Calculated properties

Q: What does HSE06 give for the (001) surface of Ag2Al (P4/nmm) (12.0 Å film) (remark: doubtful)?
A: The work function is 4.60 eV.

Q: What does HSE06 give for a (101̄0) slab of SrZn₂ (#194) (10.0 Å film)?
A: The density of states N(E) averaged over approximately EF ± 0.2 eV is 0.524 states/eV per atom.